Calculated properties

Task: estimate the the study of a defect (r2SCAN, against HSE06's band edges) result for a Fe interstitial defect (Fe_i) in dysprosia in P-3m1, no. 164.
Answer: defect's formation energy in mid-gap, under the growth that favours it 3.50 eV and interstitial's formation energy in mid-gap, from its element 3.50 eV

Q: What does the study of a defect (r2SCAN, against HSE06's band edges) give for interstitial Na in Sc2In4O9 in P-3c1?
A: The defect's formation energy in mid-gap, under the growth that favours it is 0.61 eV and the mid-gap cost of interstitial Na from its element is -0.75 eV.

Q: What does the study of a defect (r2SCAN, against HSE06's band edges) give for a Be interstitial defect (Be_i) in Ga1 N1 O2 Zn2 in Cmc2_1, no. 36?
A: The defect's formation energy in mid-gap, under the growth that favours it is 1.58 eV and the interstitial's formation energy in mid-gap, from its element is -1.10 eV.

Q: What does the study of a defect (r2SCAN, against HSE06's band edges) give for a Mg interstitial defect (Mg_i) in Pt1 Si64 in R-3m, no. 166?
A: The defect's formation energy in mid-gap, under the growth that favours it is 2.67 eV and the interstitial's formation energy in mid-gap, from its element is 1.56 eV.

Task: estimate the the study of a defect (r2SCAN, against HSE06's band edges) result for a Cl interstitial defect (Cl_i) in Ga2 O5 Zn2 in R3m, no. 160.
Answer: defect's formation energy in mid-gap, under the growth that favours it 3.95 eV and mid-gap cost of interstitial Cl from its element 2.75 eV

Task: estimate the the study of a defect (r2SCAN+rVV10, against HSE06's band edges) result for a N-on-O substitution (N_O) in C5H8O4 in P2_1/c, no. 14.
Answer: defect's formation energy in mid-gap, under the growth that favours it 2.52 eV

Q: What does the study of a defect (r2SCAN, against HSE06's band edges) give for a Fe-on-Bi substitution (Fe_Bi) in bismuth oxytelluride in I4/mmm, no. 139?
A: The defect's formation energy in mid-gap, under the growth that favours it is 1.54 eV.

Q: What does the study of a defect (r2SCAN, against HSE06's band edges) give for interstitial Zn in Sr2Al6O11 in Pnnm?
A: The defect's formation energy in mid-gap, under the growth that favours it is 1.93 eV and the interstitial's formation energy in mid-gap, from its element is 1.93 eV.

Task: estimate the the study of a defect (r2SCAN, against HSE06's band edges) result for a Cu-on-Hg substitution (Cu_Hg) in Ag1 Al1 Hg2 S4 in I-42m, no. 121.
Answer: defect's formation energy in mid-gap, under the growth that favours it 0.40 eV

Q: What does the study of a defect (r2SCAN, against HSE06's band edges) give for a Cu interstitial defect (Cu_i) in tricalcium disilicate in P2_1/c, no. 14?
A: The defect's formation energy in mid-gap, under the growth that favours it is 2.05 eV and the interstitial's formation energy in mid-gap, from its element is 2.05 eV.

Q: What does the study of a defect (r2SCAN, against HSE06's band edges) give for a C interstitial defect (C_i) in Cd1 S4 Zn3 in P-43m, no. 215?
A: The defect's formation energy in mid-gap, under the growth that favours it is 5.15 eV and the interstitial's formation energy in mid-gap, from its element is 5.15 eV.

Q: What does the study of a defect (r2SCAN+rVV10, against HSE06's band edges) give for a Sb-on-Te substitution (Sb_Te) in zinc telluride in P6_422, no. 181?
A: The defect's formation energy in mid-gap, under the growth that favours it is 0.26 eV.

Task: estimate the the study of a defect (r2SCAN, against HSE06's band edges) result for a Pd-on-Ga substitution (Pd_Ga) in B1 Ga7 N8 in Cm, no. 8.
Answer: defect's formation energy in mid-gap, under the growth that favours it 5.41 eV

Task: estimate the the study of a defect (r2SCAN, against HSE06's band edges) result for interstitial S in CdZnSi2P4 in I-4.
Answer: defect's formation energy in mid-gap, under the growth that favours it 2.78 eV and interstitial's formation energy in mid-gap, from its element 1.82 eV

Task: estimate the the study of a defect (r2SCAN, against HSE06's band edges) result for a Fe interstitial defect (Fe_i) in Ga1 In3 O6 in R-3, no. 148.
Answer: defect's formation energy in mid-gap, under the growth that favours it -0.39 eV and interstitial's formation energy in mid-gap, from its element -0.39 eV

Q: What does the study of a defect (r2SCAN+rVV10, against HSE06's band edges) give for an O interstitial defect (O_i) in Ga1 In3 Sb4 in I-42m, no. 121?
A: The defect's formation energy in mid-gap, under the growth that favours it is 1.75 eV and the interstitial's formation energy in mid-gap, from its element is -1.55 eV.

Task: estimate the the study of a defect (r2SCAN, against HSE06's band edges) result for a Fe interstitial defect (Fe_i) in Ca2 Hf3 O8 in C2/m, no. 12.
Answer: defect's formation energy in mid-gap, under the growth that favours it 1.18 eV and interstitial's formation energy in mid-gap, from its element 1.18 eV

Q: What does the study of a defect (r2SCAN, against HSE06's band edges) give for a Fe-on-Ga substitution (Fe_Ga) in Al1 Ga3 N4 in Cm, no. 8?
A: The defect's formation energy in mid-gap, under the growth that favours it is 1.42 eV.

Task: estimate the the study of a defect (r2SCAN, against HSE06's band edges) result for an O interstitial defect (O_i) in cadmium telluride.
Answer: defect's formation energy in mid-gap, under the growth that favours it 1.60 eV and interstitial's formation energy in mid-gap, from its element -0.09 eV

Q: What does the study of a defect (r2SCAN+rVV10, against HSE06's band edges) give for a Cu interstitial defect (Cu_i) in As4 Cd1 Ge2 Mg1 in I-4, no. 82?
A: The defect's formation energy in mid-gap, under the growth that favours it is 1.10 eV and the interstitial's formation energy in mid-gap, from its element is 1.05 eV.

Q: What does the study of a defect (r2SCAN, against HSE06's band edges, with one trapped carrier's self-interaction removed) give for an As-on-Se substitution (As_Se) in bismuth selenite in P2_1/c, no. 14?
A: The defect's formation energy in mid-gap, under the growth that favours it is 0.53 eV.

Task: estimate the the study of a defect (r2SCAN, against HSE06's band edges) result for a Mn-on-Ti substitution (Mn_Ti) in brookite (titanium dioxide).
Answer: defect's formation energy in mid-gap, under the growth that favours it 0.17 eV and defect's formation energy in mid-gap on its cheapest site, under the growth that favours it 0.17 eV

Q: What does the study of a defect (r2SCAN, against HSE06's band edges, with one trapped carrier's self-interaction removed) give for interstitial Br in Mg3BN3 in P4/mmm?
A: The defect's formation energy in mid-gap, under the growth that favours it is 5.04 eV and the interstitial's formation energy in mid-gap, from its element is 2.89 eV.

Q: What does the study of a defect (r2SCAN, against HSE06's band edges) give for a Li interstitial defect (Li_i) in dibarium trisilicate in P2_1, no. 4?
A: The defect's formation energy in mid-gap, under the growth that favours it is -0.17 eV and the interstitial's formation energy in mid-gap, from its element is -1.48 eV.

Q: What does the study of a defect (r2SCAN, against HSE06's band edges) give for a Fe-on-Al substitution (Fe_Al) in Al3 Ga1 P4 in P-43m, no. 215?
A: The defect's formation energy in mid-gap, under the growth that favours it is 1.58 eV.

Task: estimate the the study of a defect (r2SCAN+rVV10, against HSE06's band edges) result for Li on Mg's site in MgHgSeS in R3m.
Answer: defect's formation energy in mid-gap, under the growth that favours it -0.21 eV

Q: What does the study of a defect (r2SCAN+rVV10, against HSE06's band edges) give for an In-on-Cd substitution (In_Cd) in Be4 Cd1 Te5 in I-4m2, no. 119?
A: The defect's formation energy in mid-gap, under the growth that favours it is 0.80 eV and the defect's formation energy in mid-gap on its cheapest site, under the growth that favours it is 0.80 eV.

Task: estimate the the study of a defect (r2SCAN, against HSE06's band edges) result for a Cu-on-Cd substitution (Cu_Cd) in tetragonal cadmium diphosphide.
Answer: defect's formation energy in mid-gap, under the growth that favours it 0.35 eV and defect's formation energy in mid-gap on its cheapest site, under the growth that favours it 0.35 eV

Task: estimate the the study of a defect (r2SCAN+rVV10, against HSE06's band edges) result for an Al interstitial defect (Al_i) in Mg4 S1 Se3 in R3m, no. 160.
Answer: defect's formation energy in mid-gap, under the growth that favours it 2.47 eV and interstitial's formation energy in mid-gap, from its element 2.47 eV

Task: estimate the the study of a defect (r2SCAN+rVV10, against HSE06's band edges) result for a La-on-In substitution (La_In) in As7 In8 Sb1 in F-43m, no. 216.
Answer: defect's formation energy in mid-gap, under the growth that favours it 1.95 eV

Q: What does the study of a defect (r2SCAN, against HSE06's band edges) give for Ni on Ga's site in ZnGaAsS in R3m?
A: The defect's formation energy in mid-gap, under the growth that favours it is 1.04 eV.

Task: estimate the the study of a defect (r2SCAN+rVV10, against HSE06's band edges) result for a Be interstitial defect (Be_i) in As4 Mg1 Sn2 Zn1 in I-4, no. 82.
Answer: defect's formation energy in mid-gap, under the growth that favours it 1.99 eV and interstitial's formation energy in mid-gap, from its element 1.43 eV